Formula; Space group; System; Theory; Remark; Result
the gas-phase reaction NH3 + cyclo[NHSiH2NHSiH2] → NH2SiH2NHSiH2NH2; -; "second reactant: a molecular model of a silazane ring of two Si; surface modeled: silicon nitride"; PW6B95-D3(BJ)//ωB97X-D3(BJ); "not checked against measurements; a structure keeps a stray imaginary mode"; activation enthalpy at 298 K (from separated reactants, singlet path) 62.5 kJ/mol
AuAl; P21/m; off-center O on Au's site, the 2e Au site whose nearest neighbor is Al at 2.61 Å, cell with β = 92°; r2SCAN meta-GGA; not checked against measurements; "formation energy relative to that of O's most stable site (extreme Au-rich limit, where a native defect costs no energy) 0.05 eV; formation energy relative to that of O's most stable site (extreme Al-rich limit, where a native defect costs no energy) 0.05 eV; formation energy relative to that of O's most stable site (chemical potentials midway between their two extremes) 0.05 eV"
HfO2 on SiO2/Si(001); -; mean line of the regular O atoms inside the amorphous HfO2 in a stack; PBEsol on HSE06 geometries; one small model of the interface; standard deviation over atoms of the initial-state O 1s shift 0.23 eV
indium zinc oxide (amorphous, 2 In per 1 Zn); -; "O atom (bonded to 3 In; 2.57 Å from the defect) at interstitial H (charge -1; as H on metal; nearest metals Zn at 1.6 Å, Zn at 1.7 Å, In at 3.0 Å, Zn at 3.3 Å and In at 3.4 Å)"; r2SCAN meta-GGA; "such values missed their lab check; a learned potential made the glass; usually not the lowest form at this charge"; "quadrupole coupling C_Q of ¹⁷O 4.09 MHz; field-gradient asymmetry η 0.60"
water attack on cluster-modeled SiO2 (Si(OH)3-OSiH3) with Si-O bond rupture in aqueous solution; -; 4 additional explicit water molecules, pure water, associative mechanism; ωB97M-V/C-PCM//B3LYP-D4; this method missed its lab check; "Gibbs energy of the reactant complex relative to the separated reactants (25 °C) 12.9 kJ/mol; Gibbs energy of the first transition state relative to the separated reactants (Si-O forms and 2 H transfers, 25 °C) 99.0 kJ/mol; Gibbs energy of the first intermediate relative to the separated reactants (adduct, 25 °C) 91.2 kJ/mol; Gibbs energy of the second intermediate relative to the separated reactants (adduct, 25 °C) 77.8 kJ/mol; Gibbs energy of the product complex relative to the separated reactants (25 °C) 31.7 kJ/mol"
clean Mo(110); -; "surface Mo atom (bonded to 10 Mo, and to N and Si of the adsorbate; 0.1 Å above the adsorbate-free surface's top heavy atom) beside reacted SiMe2(NMe2)2 (split into C5H15N2Si (on Mo) and CH3 (on Mo)), θ = 0.89 nm⁻²"; PBEsol ΔSCF on r2SCAN+rVV10 geometries; "its lab check passed, but had no case like this; other products may be lower"; "core-level Mo 3d5/2 binding energy (from the Fermi level, calibrated to one measured line) 227.81 eV; core-level Mo 3d5/2 binding-energy shift (relative to the substrate's own line) -0.09 eV"
orthorhombic ruthenium diboride; -; r2SCAN cell and atomic positions, with b > c > a; r2SCAN + SOC + Boltzmann transport with a constant mean free path; "the same calculation in r2SCAN missed its lab check; a component's sign depends on the scattering that is assumed"; "ordinary weak-field Hall coefficient at 295 K (negative if electron-like) (field along a) -2.66 ×10⁻¹⁰ m³/C; ordinary weak-field Hall coefficient at 295 K (negative if electron-like) (field along b) -0.701 ×10⁻¹⁰ m³/C; ordinary weak-field Hall coefficient at 295 K (negative if electron-like) (field along c) 4.23 ×10⁻¹⁰ m³/C; ordinary weak-field Hall coefficient at 295 K (negative if electron-like) (averaged over directions) 0.289 ×10⁻¹⁰ m³/C"
reaction W(CH3)6(g) + 2 SiH3CH3(g) → WSi2(s) + C2H6(g) + 6 CH4(g); -; -; RPBE//rev-vdW-DF2; this method missed its lab check, putting depositions too far uphill; "electronic reaction energy -8.55 eV; reaction free energy with each gas at 1 bar (200 °C) -10.26 eV; reaction free energy with each gas at 1 bar (300 °C) -10.68 eV; reaction free energy with each gas at 1 bar (400 °C) -11.09 eV"